{"compound": "low-density non-crystalline InGaZnO4 (mass density 5.53 g/cm³)", "system": "O atom (bonded to 1 In and 2 Ga; 2.90 Å from the defect) at an O vacancy holding one H (charge -1; as H on metal; the missing O was bonded to 2 In and 1 Zn; nearest metals Zn at 1.7 Å, In at 1.7 Å, In at 2.3 Å, Zn at 3.2 Å and In at 3.3 Å)", "method": "r²SCAN", "remark": "such values missed their lab check; a learned potential made the glass; metals trap two of the electrons, and in HSE06 such forms are almost never as stable as charge +1", "¹⁷O QCC (C_Q) [MHz]": 4.06, "EFG asymmetry parameter η": 0.32}